Crystal & Space group & Method & Computed electronic band gap [eV] \\
\hline
Hg3S4Se2Zn3 & P-4m2 & HSE06 & 1.27 \\